formula	space group	system	functional	minimum optical phonon frequency ω_min at the Γ point (imaginary modes negative) [cm⁻¹]
cubic CuAu3	Pm-3m	-	optB86b-vdW	83.02
cubic stannic sulfide	Fd-3m	-2.4% strain applied along the [001] axis	LDA	57.94